Crystal; Case; Functional; Remark; Result
gaseous ZnCl2(thf); name: dichloro(tetrahydrofuran)zinc; ωB97M-V//ωB97X-D3(BJ); not checked against measurements; "IE_v 10.68 eV; AIE 9.81 eV; adiabatic EA 0.58 eV; anion VDE 1.97 eV"
gaseous SeCl(OMe); name: chloro(methoxo)selenium; B2GP-PLYP-D3(BJ)//ωB97X-D3(BJ); not checked against measurements; "IE_v 8.95 eV; AIE 8.62 eV; vertical electron affinity EA_v 0.08 eV; adiabatic EA 1.72 eV; anion VDE 3.44 eV"
gaseous Ru(C6H6)(chd); name: (benzene)(1,3-cyclohexadiene)ruthenium; r2SCAN-D4//ωB97X-D3(BJ); not checked against measurements; "IE_v 6.78 eV; AIE 6.22 eV"
gaseous Sn(dmamp)2; name: bis(1-dimethylamino-2-methyl-2-propoxo)tin; B2GP-PLYP-D3(BJ)//ωB97X-D3(BJ); not checked against measurements; "IE_v 7.11 eV; AIE 6.64 eV"
gaseous ZrCl; name: zirconium monochloride; CCSD(T)//ωB97X-D3(BJ); a ground state's spin is unsure; IE_v 6.61 eV
gaseous WO3; name: tungsten trioxide; ωB97M-V//ωB97X-D3(BJ); not checked against measurements; "IE_v 11.42 eV; AIE 11.04 eV; vertical electron affinity EA_v 3.37 eV; adiabatic EA 3.60 eV; anion VDE 3.97 eV"
gaseous TeH(OEt); name: ethoxohydridotellurium; ωB97M-V//ωB97X-D3(BJ); not checked against measurements; "IE_v 8.55 eV; AIE 8.21 eV; adiabatic EA 0.74 eV; anion VDE 1.75 eV"
gaseous ZrF4(py); name: tetrafluoro(pyridine)zirconium; B2GP-PLYP-D3(BJ)//ωB97X-D3(BJ); not checked against measurements; "IE_v 10.67 eV; adiabatic ionization energy (AIE) with the cation as a loose complex of fragments 10.01 eV; vertical electron affinity EA_v 0.27 eV; adiabatic EA 0.91 eV; anion VDE 1.50 eV"